Simulation summary

formula	system	theory	remark	Al-O bond length in the transition state (breaking bond) [angstrom]	ν_imag of the transition state (magnitude, slab frozen) [cm^-1]	net atomic Bader charges summed over the adsorbate in the transition state [e]	ZPE correction to the forward barrier [eV]
Al(acac)I2* → AlI2* + acac* on the Al-terminated Ni2Al3(10-11) surface	acac: acetylacetonate	rev-vdW-DF2	DFT didn't follow the whole path	2.42	96	-3.06	-0.02